Simulation summary

Q: What does RPBE give for the (001) surface of HfTiO4 (P2/c) (10.3 Å film)?
A: The calculated bandgap energy is 2.25 eV.
Experiment gives HfTiO4 (orthorhombic, Pbcn) an optical gap of 3.42 eV (film, annealed, indirect allowed transition, XPS Hf:Ti 0.38:0.62, optical absorption).

Task: estimate the PBE+D3 result for a (001)-oriented surface of Sn2ZnO5 (Cmcm, orthorhombic) (15.6 Å film).
Answer: conduction band minimum below the vacuum level 5.86 eV

Q: What does r²SCAN+rVV10 give for the neutral point defect V_Cl (3-fold site) in cotunnite (PbCl2) (24-atom cell)?
A: The net μ_spin per cell is 1 μ_B and the largest atomic spin magnetic moment is 0.182 μ_B.

Q: What does HSE06@PBE give for a film with its surfaces parallel to the (11-20) planes of ZnCdO2 (about 8 Å thick (on the ordered crystal's own axes), with Sn for the outermost Cd)?
A: The VBM depth below vacuum is 6.16 eV.

Task: estimate the LDA result for a (11-20)-oriented surface of PdCo (R-3m, rhombohedral) (5.4 Å film).
Answer: density of states within about 0.2 eV of the Fermi energy 1.371 states/eV per atom, DOS spin polarization near EF -79.52 % and largest atomic spin magnetic moment 2.033 μ_B

Q: What does PET-OMat-S (machine-learned potential) give for a (10-10)-oriented surface of CdMg2O3 (P-3m1, trigonal) (8.1 Å film)?
A: The surface energy is 2.16 J m-2.

Task: estimate the LDA result for the neutral point defect Tl_i in Tl4GeSnF12 (P-3m1, trigonal) (36-atom cell).
Answer: largest host-atom relaxation distance 2.247 Å

Q: What does LDA give for a (100)-oriented surface of In5P4As (I-4m2, tetragonal) (6.4 Å film)?
A: The calculated bandgap energy is 0.55 eV.

Q: What does PBE give for the neutral point defect V_O (site 4 of 6) in Gd3LaO6 (Pm, monoclinic) (30-atom cell) (remark: doubtful: the result may have an error that comes from the set-up or the analysis)?
A: The average outward movement of the atoms coordinating the defect site is 0.013 Å.

Task: estimate the HSE06@PBE result for AlIn2N3 (Cmc2_1, orthorhombic).
Answer: calculated bandgap energy 1.44 eV

Task: estimate the LDA result for the point defect Bi_Te (site 2 of 4) in Mo3WSe4Te4 (P3m1, trigonal) (1 in 12).
Answer: calculated widest DOS gap near the Fermi level EF 0.351 eV and calculated HOMO-LUMO gap 0.000 eV

Q: What does r²SCAN+rVV10 give for a (101)-oriented surface of tetragonal Fe2B (I4/mcm, tetragonal) (6.4 Å film)?
A: The workfunction is 4.23 eV.
Experiment gives Fe2B (I4/mcm) a work function of 3.3 eV.

Q: What does PBE+D3 give for Mg4S3Te (Pm)?
A: The mean atomic volume is 25.2 Å3/atom.

Task: estimate the PBE result for Nb2O5 (P2_1/m, monoclinic) (remark: doubtful).
Answer: electron effective mass 1.00 m0
As measured, Nb2O5 (α) has an electron mass of 4 m_e (oxygen-deficient, n-type, Seebeck effect).

Q: What does PBE give for RuNiGe2 (P21) (remark: doubtful)?
A: The density of states within about 0.2 eV of the Fermi energy is 0.193 states/eV per atom.

Task: estimate the PBE+D3(BJ) result for the (10-10) surface of wurtzite AlAs (P63mc) (3.5 Å film) (remark: doubtful: it includes the strain energy of another functional's geometry).
Answer: surface energy 0.74 J m-2